Simulation summary

Task: estimate the r2SCAN+U result for NiGeO₃ [Pmma].
Answer: theoretical volume deformation potential of the minimum direct band gap -0.23 eV, volume scaling exponent of the magnetic moment 0.04 and bulk modulus (K) 59.6 GPa

Q: What does r2SCAN give for CuGeF₆ [P2₁/c]?
A: The density of states effective mass for electrons is 8.1 m_0, the N_c at 300 K is 5.8e+20 per cm³, the energy distance to the next-lowest conduction band with the same spin orientation is 0.00 eV, the energy distance to the bottom of the conduction band of opposite spin is 2.82 eV, the effective mass of holes is 13 m_0 and the m_h* (DOS) is 6.9 m_0.

Q: What does r2SCAN give for Fr3Rb2AtO6 [C2/m]?
A: The effective mass of holes in a direction inclined at 2° to [101] is 2.7 m_0, the effective mass of holes in a direction inclined at 2° to [101̄] is 11 m_0 and the m_h* (∥ b) is 43 m_0.

Q: What does r2SCAN give for Sc₃GaO₆ [Cmc2₁]?
A: The atomic volume is 11 Å^3/atom.

Task: estimate the r2SCAN result for CsVIO₆ [P312].
Answer: nearest-neighbour I–O distance 1.90 Å, nearest-neighbour V–O distance 1.93 Å and nearest-neighbour Cs–O distance 3.08 Å

Q: What does r2SCAN give for WFe₄Ru [F4̄3m]?
A: The 11 component of the elastic stiffness tensor in Voigt notation is 304 GPa, the 12 component of the elastic stiffness tensor in Voigt notation is 164 GPa and the 44 component of the elastic stiffness tensor in Voigt notation is 114 GPa.

Task: estimate the r2SCAN result for Ti₆InAl [P6̄m2].
Answer: Ti 3d partial density of states at the Fermi level per eV per Ti atom 0.50, In 5s partial density of states at the Fermi level per eV per In atom 0.005, In 5p partial density of states at the Fermi level per eV per In atom 0.089 and Al 3p partial density of states at the Fermi level per eV per Al atom 0.096

Task: estimate the r2SCAN result for Sc₆Fe₂Bi [Immm].
Answer: average Bader volume of Sc 15.7 Å3, average Bader volume of Fe 28.0 Å3 and average Bader volume of Bi 42.4 Å3